Within LDA, BaHf2O6Pb (Imm2) is found to have a mean atomic volume of 13.9 Å³/atom.
Within LDA, half-Heusler GeHfPt (F-43m) (remark: doubtful: it includes the strain energy of another functional's geometry) is found to have an enthalpy of formation of -1.00 eV per atom.
LiCdSeI (R3m) was studied in SCAN0, where its mean atomic volume equals 29.9 Å³/atom.
Within GFN1-xTB (tight binding), Al4AsP2Sb (R3m) (remark: without LO-TO splitting) is found to have an ω_max(Γ) of 416 cm⁻¹.
Within r2SCAN, CHfTi (Pmn21) is found to have a cell length a of 3.251 Å, a b-axis length of 5.221 Å, a c-axis length of 5.214 Å, a crystal density of 8.944 g/cm³ and a mean nearest-neighbour (NN) spacing of 2.173 Å.
Within PBEsol, MgAuCuSn (F-43m) (on the lattice of MgNiCuSn) is found to have an average DOS within approximately ±0.2 eV of the Fermi level of 0.235 states/eV per atom, a Fermi-surface average of v_F of 10.18 10⁵ m/s, an unscreened plasma energy averaged over polarisation directions of 6.763 eV and a ρ_0λ averaged over transport directions of 12.26 10⁻¹⁶ Ω m².
Within HSE06, Br2Cl2KNa2Tl (P2/m) is found to have a calculated E_gap of 4.55 eV.
Within HSE06, ZrTiSi2 (Pmn21) is found to have an average DOS within approximately ±0.2 eV of the Fermi level of 0.189 states/eV per atom.